Computed values

| Crystal | Case | Method | Energy of the transition state relative to the gas-phase reactant [eV] |
|---|---|---|---|
| the reaction Rh(acac)(cod)* → Rh(cyclo[CCH2CH2CHCHCH2CH2CH])(acac)* + H* on Rh(211) precovered with 1.1 acac per nm² | 1.78 nm² cell, acac: acetylacetonate, cod: 1,5-cyclooctadiene | RPBE//rev-vdW-DF2 | 0.65 |